r2SCAN+U gives the cobalt chromium protactinium oxide CoCrPaO6 in P-1 a calculated VBM–CBM gap of 1.1 eV.
DFT-r2SCAN gives CsK2PdF5 in P4/mbm a calculated VBM–CBM gap of 2.8 eV.
DFT-HSE06 predicts that C14H15N3O5S2 in P1 has a calculated VBM–CBM gap of 2.9 eV.
DFT-r2SCAN predicts that the barium manganese palladium arsenide BaMnPdAs2 in I-4m2 has a calculated VBM–CBM gap of 0.0 eV.